{"formula": "ordered MgAs0.5P0.5", "sg": "P2_12_12_1, no. 19", "xc": "DFT-r2SCAN", "E_f [eV atom⁻¹]": -0.56}
{"formula": "RuAl6Ge2", "sg": "P-62m, no. 189", "xc": "DFT-r2SCAN", "calculated Eg [eV]": 0.00}
{"formula": "NiHf6N4", "sg": "Cmcm, no. 63", "xc": "DFT-r2SCAN", "incompressibility [GPa]": 229}
{"formula": "Fe5AlSi4", "sg": "P4/mmm", "xc": "G₀W₀@r2SCAN", "inelastic lifetime τ of 2 eV electrons in the G0W0 approximation [fs]": 8.5, "hot-electron inelastic mean free path at 2 eV calculated with G0W0 [nm]": 4.2, "hot-electron inelastic mean free path at 5 eV calculated with G0W0 [nm]": 1.8, "hot-hole lifetime at 2 eV (G0W0) [fs]": 5.9, "G0W0 hole inelastic mean free path at 2 eV [nm]": 0.9}
{"formula": "Pa2PbC", "sg": "P-3m1", "xc": "DFT-r2SCAN", "magnetic moment [Bohr magnetons per atom]": 0.00}
{"formula": "AgAl2Si2As5", "sg": "C2, no. 5", "case": "temperature: 300, grain: 50", "xc": "DFT-r2SCAN", "largest eigenvalue of κ_lat (r2SCAN, phonon BTE, T = 300 K) [W/(m·K)]": 9.42, "Tr(κL)/3 of the isotopically pure material at 300 K (BTE, r2SCAN functional) [W/(m·K)]": 9.14, "fractional four-phonon contribution to the inverse lifetime of heat-carrying phonons at 300 K from Boltzmann transport theory at the r2SCAN level [%]": 9.9, "phonon MFP at 50% of cumulative κL at 300 K from the Boltzmann transport equation with r2SCAN [nm]": 265.4, "κph,a (300 K, r2SCAN BTE) [W/(m·K)]": 8.93, "κ_lat,b (300 K, BTE, r2SCAN) [W/(m·K)]": 9.19}
{"formula": "AlCl3 (aluminum chloride)", "sg": "R-3c, no. 167", "case": "(01-12) surface plane", "xc": "DFT-r2SCAN", "surface formation energy [J m⁻²]": 0.13}
{"formula": "TiV2W", "sg": "Fm-3m", "case": "(210) surface", "xc": "DFT-r2SCAN", "work function [eV]": 3.79}